{"formula": "Cr4Al", "case": "(110)-oriented film, ~9 Å thick ({310} of the parent cubic lattice), outermost Cr replaced by Mn", "xc": "DFT (PBEsol)", "remark": "doubtful", "mean distance to the nearest neighbour [Å]": 2.417, "height between the outermost atoms [Å]": 8.341, "distance from a replaced site to the nearest atom of the rest of the film [Å]": 2.359}
{"formula": "AgCu5", "sg": "Cmmm", "case": "(1 0 0) slab, 10.9-Å-thick slab", "xc": "DFT (r2SCAN)", "mean distance to the nearest neighbour [Å]": 2.510, "distance between the film's outermost nuclei [Å]": 9.517, "shortest distance between two atoms [Å]": 2.427}
{"formula": "Co7Pt3", "sg": "C2/m", "case": "(110) surface, 14.0 Å film", "xc": "DFT (PBEsol)", "mean distance to the nearest neighbour [Å]": 2.474, "distance between the film's outermost nuclei [Å]": 13.02, "shortest distance between two atoms [Å]": 2.391}
{"formula": "Pt2Ni", "sg": "I4/mmm", "case": "(001) surface, 5.5 Å film", "xc": "DFT (PBEsol)", "mean distance to the nearest neighbour [Å]": 2.564, "distance between the film's outermost nuclei [Å]": 3.394, "shortest distance between two atoms [Å]": 2.564}
{"formula": "Pb2SeTe", "sg": "P2/m", "case": "(1 1 0) slab, 11.5-Å-thick slab", "xc": "hybrid DFT (HSE06)", "mean distance to the nearest neighbour [Å]": 2.941, "distance between the film's outermost nuclei [Å]": 10.55, "shortest distance between two atoms [Å]": 2.776}
{"formula": "Y4CuIn", "sg": "P21/m", "case": "(0 1 0) slab, 13.9-Å-thick slab", "xc": "DFT (r2SCAN)", "mean distance to the nearest neighbour [Å]": 2.943, "distance between the film's outermost nuclei [Å]": 13.79, "shortest distance between two atoms [Å]": 2.765}
{"formula": "Sc2SbTe", "sg": "P4/mmm", "case": "(110) surface, 8.7 Å film", "xc": "DFT (r2SCAN)", "mean distance to the nearest neighbour [Å]": 2.861, "distance between the film's outermost nuclei [Å]": 6.194, "shortest distance between two atoms [Å]": 2.767}
{"formula": "Cu2MnSiS4", "sg": "I-42m", "case": "(1 0 0) slab, 10.6-Å-thick slab", "xc": "DFT (PBEsol)", "mean distance to the nearest neighbour [Å]": 2.167, "distance between the film's outermost nuclei [Å]": 10.74, "shortest distance between two atoms [Å]": 2.059}
{"formula": "CsClF6", "sg": "R-3", "case": "(11-20) slab, 11.8-Å-thick slab", "xc": "DFT (r2SCAN)", "mean distance to the nearest neighbour [Å]": 1.951, "distance between the film's outermost nuclei [Å]": 10.61, "shortest distance between two atoms [Å]": 1.745}
{"formula": "MoPd3", "sg": "R-3m", "case": "(11-20) slab, 11.0-Å-thick slab", "xc": "DFT (r2SCAN)", "mean distance to the nearest neighbour [Å]": 2.627, "distance between the film's outermost nuclei [Å]": 9.600, "shortest distance between two atoms [Å]": 2.418}
{"formula": "HgZn4S4Se", "sg": "Imm2", "case": "(1 0 0) slab, 7.8-Å-thick slab", "xc": "DFT (r2SCAN)", "mean distance to the nearest neighbour [Å]": 2.319, "distance between the film's outermost nuclei [Å]": 6.505, "shortest distance between two atoms [Å]": 2.273}
{"formula": "Cd2HgO3", "sg": "Imm2", "case": "(010) surface, 16.2 Å film", "xc": "DFT (r2SCAN)", "mean distance to the nearest neighbour [Å]": 2.172, "distance between the film's outermost nuclei [Å]": 14.66, "shortest distance between two atoms [Å]": 2.081}